compound; symmetry; method; net moment [μB per atom]
HgZn2O3; C2/c; r2SCAN; 0.00
O3-MoLiO₂; -; r²SCANh; 0.00